Calculated properties

With DFT (r2SCAN), we obtain for lithium at the carbon position (LiC) in 3C-SiC (space group F-43m) (q = +1, 2 unpaired spins, Li relaxed into an interstitial-vacancy-like geometry) an off-centre shift of lithium relative to the lattice site of 1.62 angstrom.